Calculated properties

Task: estimate the r2SCAN meta-GGA result for SrSnSb2O8 in C2/m, no. 12.
Answer: volumetric mass density 5.250 g/cm3, mean NN distance 1.941 Å, unit cell dimension b 5.934 Å, lattice parameter c 7.595 Å and average of the 4 shortest interatomic distances from the Sb site 1.882 Å

Task: estimate the optB86b-vdW result for HfNb3Sn2 in Amm2, no. 38.
Answer: mean density of states in a window of roughly ±0.2 eV centred on E_F 0.695 states/eV per atom

Q: What does r2SCAN meta-GGA give for KNaCdSn in F-43m, no. 216?
A: The atomic volume is 27 Å^3/atom.

Q: What does DFT (PBEsol) give for cubic double perovskite Ba2MgWO6?
A: The calculated E_gap is 2.9 eV.

Q: What does mBEEF give for stannite-type Ag2ZnSnS4?
A: The calculated E_gap is 0.8 eV.

Q: What does r2SCAN meta-GGA give for LaNiO2 in P4/mmm, no. 123 (-3% biaxial strain in the (100) plane, other dimensions held) (remark: doubtful)?
A: The E_strain is 29.49 meV/atom and the mean biaxial stress (tension positive) is -13.08 GPa.

Task: estimate the DFT-LDA result for trigonal GeSb4Te7 (+1.5% uniaxial strain along [11-20]) (remark: without LO-TO splitting).
Answer: highest Γ-point phonon frequency 170 cm^-1

Task: estimate the rev-vdW-DF2 result for AlLaRu2Ge2 in P4mm, no. 99.
Answer: mean density of states in a window of roughly ±0.2 eV centred on E_F 0.622 states/eV per atom